Calculated properties

LiSnS2 (lithium tin sulfide) (space group No. 166), (11-20)-oriented surface, 9.4 Å thick film by PET-MAD-S 1.6 (machine-learned potential) -> surface energy σ 0.12 J m⁻²
SrSbO2Cl (space group No. 11), (010)-oriented surface, 4.2 Å thick film by HSEsol (remark: doubtful: it includes the strain energy of another functional's geometry) -> surface energy σ 0.39 J m⁻²
YScCu2O4 (yttrium scandium copper oxide) (space group No. 164), (11-20)-oriented surface, 8.4 Å thick film by HSE -> surface energy σ 0.96 J m⁻²
V5Si (vanadium silicide) (space group No. 65), (010)-oriented surface, 6.1 Å thick film by optB88-vdW (remark: doubtful: it includes the strain energy of another functional's geometry) -> surface energy σ 3.17 J m⁻²
InGa4As4Sb (space group No. 44), (010)-oriented surface, 8.3 Å thick film by r²SCAN -> surface energy σ 0.62 J m⁻²
SrAuP (strontium gold phosphide) (space group No. 198), (001)-oriented surface, 13.1 Å thick film by SevenNet-0 (machine-learned potential) -> surface energy σ 0.55 J m⁻²
Ti3Cu2Ga intermetallic (space group No. 123), (110)-oriented surface, 7.9 Å thick film by HSE (remark: doubtful: it includes the strain energy of another functional's geometry) -> surface energy σ 1.84 J m⁻²
NiSe (space group P42/mnm), (110) surface, 9.1 Å film by LDA (remark: doubtful: it includes the strain energy of another functional's geometry) -> surface energy σ 1.39 J m⁻²
Co3PdNi6 intermetallic (space group No. 11), (010)-oriented surface, 3.5 Å thick film by HSE (remark: doubtful: it includes the strain energy of another functional's geometry) -> surface energy σ 1.60 J m⁻²
Mn3N2 (manganese nitride) (space group No. 167), (0001)-oriented surface, 9.1 Å thick film by MS-B86bl (remark: doubtful: it includes the strain energy of another functional's geometry) -> surface energy σ 0.89 J m⁻²
Li2BaCaP2 (space group P-3m1), (11-20) surface, 4.4 Å film by r2SCAN+SOC (remark: doubtful: it includes the strain energy of another functional's geometry) -> surface energy σ 0.73 J m⁻²
InAu7Ge2 (indium gold germanide) (space group No. 139), (100)-oriented surface, 6.5 Å thick film by HSE (remark: doubtful: it includes the strain energy of another functional's geometry) -> surface energy σ 0.66 J m⁻²
Hf5SnSb2 (hafnium tin antimonide) (space group No. 140), (101)-oriented surface, 12.5 Å thick film by r²SCAN -> surface energy σ 1.28 J m⁻²
Ga3AlP3Sb (space group R3m), (11-20) surface, 4.0 Å film by r2SCAN+D4 (remark: doubtful: it includes the strain energy of another functional's geometry) -> surface energy σ 0.68 J m⁻²
TaNb3As2P2 (space group Cm), (010) surface, 8.4 Å film by r²SCAN -> surface energy σ 2.61 J m⁻²
LaCu2P2 (lanthanum copper phosphide) (space group No. 139), (101)-oriented surface, 11.0 Å thick film by HISS (remark: doubtful: it includes the strain energy of another functional's geometry) -> surface energy σ 1.03 J m⁻²
Ag3Sn4 intermetallic (space group No. 12), (001)-oriented surface, 5.5 Å thick film by GGA-PBEsol -> surface energy σ 0.62 J m⁻²
Au3Ag4In2 intermetallic (space group No. 12), (100)-oriented surface, 8.8 Å thick film by r2SCAN+SOC (remark: doubtful: it includes the strain energy of another functional's geometry) -> surface energy σ 0.93 J m⁻²
W6Mo (space group Fmmm), (010) surface, 8.9 Å film by AM05 (remark: doubtful: it includes the strain energy of another functional's geometry) -> surface energy σ 3.66 J m⁻²
TiFeP (titanium iron phosphide) (space group No. 189), (10-10)-oriented surface, 10.2 Å thick film by PET-OMat-S (machine-learned potential) -> surface energy σ 2.33 J m⁻²
Rb2PdF6 (rubidium palladium fluoride) (space group No. 225), (111)-oriented surface, 9.9 Å thick film by BEEF-vdW (remark: doubtful: it includes the strain energy of another functional's geometry) -> surface energy σ 0.17 J m⁻²
TaRhCoZn intermetallic (space group No. 119), (100)-oriented surface, 4.0 Å thick film by HSE (remark: doubtful: it includes the strain energy of another functional's geometry) -> surface energy σ 2.33 J m⁻²
KRhSe2 (space group P-3m1), (10-10) surface, 13.2 Å film by HISS+SOC (remark: doubtful: it includes the strain energy of another functional's geometry) -> surface energy σ 0.52 J m⁻²
Mg3ZrCu4 (space group R-3m), (10-10) surface, 6.4 Å film by HISS (remark: doubtful: it includes the strain energy of another functional's geometry) -> surface energy σ 1.44 J m⁻²